Calculated properties

a-InGaZnO₄ (cooling rate 270 K/ps), Ga atom (bonded to 4 O; 3.47 Å from the defect) at an O vacancy (charge +2; the missing O was bonded to 1 In, 1 Ga and 1 Zn; nearest metals Zn at 2.1 Å, In at 2.5 Å, Ga at 3.0 Å, Ga at 3.1 Å and Ga at 3.5 Å) by r2SCAN (remark: not checked against measurements; a learned potential made the glass; without the cell's charged background, about 0.2 eV higher per unit of positive charge; with the core hole its sign may differ) → Ga 1s XPS binding energy shift (initial-state approximation) referenced to the mean of all Ga sites in the defect-free film -0.10 eV, initial-state ΔBE(Ga 1s) vs. the same atom without the defect -0.27 eV